Computed values

Formula; Space group; Theory; Result
AlPRu2; P4/mmm, no. 123; r²SCAN; "magnitude of e²qQ/h at the Al site 2.34 MHz; highest Al NQR frequency 0.702 MHz; P-site V_zz 0.19 ×10²¹ V/m²; asymmetry parameter of the electric field gradient at P 0.00"
LiNiSi4O10; P2/c; r²SCAN+U; "magnitude of e²qQ/h at the Ni site 14.3 MHz; highest Ni NQR frequency 7.80 MHz"
quasi-skutterudite Ca3Co4Sn13; -; r²SCAN; "magnitude of e²qQ/h at the Co site 16.4 MHz; highest Co NQR frequency 3.51 MHz"
C12H12N2O2S2; P21/c, no. 14; r²SCAN+rVV10; "magnitude of e²qQ/h at the N site 1.81 MHz; highest N NQR frequency 1.63 MHz; S-site V_zz -22.6 ×10²¹ V/m²; asymmetry parameter of the electric field gradient at S 0.77; magnitude of e²qQ/h at the S site 37.9 MHz; highest S NQR frequency 20.8 MHz"
Cs2ThF6; Immm; r²SCAN; "magnitude of e²qQ/h at the Th site 1890 MHz; highest Th NQR frequency 501 MHz"
BiIn2Sn4; Cmmm, no. 65; r²SCAN; "magnitude of e²qQ/h at the Bi site 143 MHz; highest Bi NQR frequency 23.9 MHz"
brannerite-type manganese metavanadate; -; r²SCAN+U; "magnitude of e²qQ/h at the V site 6.47 MHz; highest V NQR frequency 1.37 MHz"
Br6CrSc; P-31c, no. 163; r²SCAN+U+rVV10; "magnitude of e²qQ/h at the Cr site 0.747 MHz; highest Cr NQR frequency 0.373 MHz; Br-site V_zz 20.7 ×10²¹ V/m²; asymmetry parameter of the electric field gradient at Br 0.97; magnitude of e²qQ/h at the Br site 155 MHz; highest Br NQR frequency 88.7 MHz"
Co3CuNi2S8; R3m, no. 160; r²SCAN; "magnitude of e²qQ/h at the Co site 28.9 MHz; highest Co NQR frequency 6.17 MHz"
B4MgV; Immm, no. 71; r²SCAN; "magnitude of e²qQ/h at the V site 1.03 MHz; highest V NQR frequency 0.219 MHz; B-site V_zz 1.11 ×10²¹ V/m²; asymmetry parameter of the electric field gradient at B 0.40; magnitude of e²qQ/h at the B site 1.09 MHz; highest B NQR frequency 0.558 MHz"
Br6CsHfTl; P-31c, no. 163; r²SCAN+rVV10; "magnitude of e²qQ/h at the Br site 108 MHz; highest Br NQR frequency 54.8 MHz"
ScRuGa; P-62m; r²SCAN; "magnitude of e²qQ/h at the Ru site 51.3 MHz; highest Ru NQR frequency 15.3 MHz"
SrLaY2Se4; P2/m; r²SCAN+rVV10; "magnitude of e²qQ/h at the La site 7.67 MHz; highest La NQR frequency 1.61 MHz"
H6MgMnRb2; P-3m1, no. 164; r²SCAN; "magnitude of e²qQ/h at the Mg site 20.8 MHz; highest Mg NQR frequency 6.22 MHz; Mn-site V_zz 6.76 ×10²¹ V/m²; asymmetry parameter of the electric field gradient at Mn 0.79; magnitude of e²qQ/h at the Mn site 53.9 MHz; highest Mn NQR frequency 14.8 MHz"
BiInNi2Ti2; I-42d, no. 122; r²SCAN; "magnitude of e²qQ/h at the Ni site 11.4 MHz; highest Ni NQR frequency 6.47 MHz; In-site V_zz -1.68 ×10²¹ V/m²; asymmetry parameter of the electric field gradient at In 0.00; magnitude of e²qQ/h at the In site 31.3 MHz; highest In NQR frequency 5.22 MHz"
Ca2CuSr3; Immm, no. 71; r²SCAN; "magnitude of e²qQ/h at the Cu site 5.81 MHz; highest Cu NQR frequency 3.32 MHz"
Ga4NiRh3; Fmmm, no. 69; r²SCAN; "magnitude of e²qQ/h at the Ga site 8.39 MHz; highest Ga NQR frequency 4.19 MHz"
B6TaV2; P6/mmm, no. 191; r²SCAN; "magnitude of e²qQ/h at the V site 2.71 MHz; highest V NQR frequency 0.581 MHz; B-site V_zz -0.31 ×10²¹ V/m²; asymmetry parameter of the electric field gradient at B 0.38; magnitude of e²qQ/h at the B site 0.306 MHz; highest B NQR frequency 0.157 MHz"
Sr2CrZrO6; I4/m; r²SCAN+U; "magnitude of e²qQ/h at the Cr site 30.7 MHz; highest Cr NQR frequency 15.3 MHz; Zr-site V_zz -2.08 ×10²¹ V/m²; asymmetry parameter of the electric field gradient at Zr 0.00; magnitude of e²qQ/h at the Zr site 8.87 MHz; highest Zr NQR frequency 2.66 MHz"
AgCrZrS4; P2/m; r²SCAN; "magnitude of e²qQ/h at the Zr site 6.56 MHz; highest Zr NQR frequency 1.79 MHz"
C6H8N2OS; P21/c, no. 14; r²SCAN+rVV10; "magnitude of e²qQ/h at the S site 34.2 MHz; highest S NQR frequency 18.3 MHz"
Pd6SbTi; P4/mmm, no. 123; r²SCAN; "magnitude of e²qQ/h at the Sb site 29.9 MHz; highest Sb NQR frequency 8.97 MHz"
F6LiMnV; P42nm, no. 102; r²SCAN+U; "magnitude of e²qQ/h at the Mn site 20.1 MHz; highest Mn NQR frequency 5.95 MHz; V-site V_zz -9.17 ×10²¹ V/m²; asymmetry parameter of the electric field gradient at V 0.16; magnitude of e²qQ/h at the V site 11.5 MHz; highest V NQR frequency 2.46 MHz"
ClCuErO6Te2; P21/c, no. 14; r²SCAN+U; "magnitude of e²qQ/h at the Cl site 5.36 MHz; highest Cl NQR frequency 3.06 MHz"